Calculated properties

HSE06 on r²SCAN geometries run on amorphous InGaZnO4, Zn atom (bonded to 4 O; 2.20 Å from the defect) at an O vacancy (charge 0; the missing O was bonded to 3 In and 1 Zn; nearest metals In at 1.3 Å, In at 2.1 Å, Zn at 2.2 Å, In at 2.9 Å and Ga at 3.0 Å) (remark: such values missed their lab check; a learned potential made the glass) finished: ⁶⁷Zn quadrupole coupling C_Q (eQV_zz/h) = -18.3 MHz